crystal & symmetry & case & method & result \\
\hline
Li$_4$InO$_2$ & R$\bar{3}$m & - & r2SCAN+rVV10 & magnetic moment 0.00 Bohr magnetons per atom \\
LiCa$_3$IrO$_6$ & R$\bar{3}$c & - & r²SCAN & bulk elastic modulus 114 GPa \\
K$_5$Ti$_6$Te$_{12}$ & Pm & (120) surface plane & r2SCAN+rVV10 & specific surface energy 0.40 J/m² \\
Na$_2$LaSe & P4/nmm & - & GGA-PBEsol & magnetic moment 0.00 Bohr magnetons per atom \\
L21 Cu$_2$HfAl & - & - & r²SCAN & bulk elastic modulus 149 GPa \\
ordered BiSbTe$_{0.5}$Se$_{2.5}$ & P$\bar{1}$ & - & HSE & calculated lowest direct bandgap 0.71 eV \\
Ag$_2$HfGeO$_5$ & P4/nmm & - & r²SCAN & mean atomic volume 14.2 Å³ per atom \\
TiMn$_2$Rh & Fm$\bar{3}$m & - & r²SCAN & formation energy per atom -0.27 eV/atom \\
Ni4Co3V9C36Cl32 & P1 & - & HSE & calculated VBM–CBM gap 0.40 eV \\
OsSb2O7 & P21/c & - & r2SCAN+rVV10 & calculated lowest direct bandgap 0.35 eV \\
BaPdSn & P2$_1$/c & - & r²SCAN & magnetic moment 0.00 Bohr magnetons per atom \\
MgMn$_3$Ni$_4$ & P4/mmm & - & r²SCAN & mass per unit volume 6.92 g/cm^3; energy above the lowest-energy combination of other phases 6 meV/atom; E$_{coh}$ per atom 4.00 eV/atom; N(E$_F$) 0.26 per eV per atom \\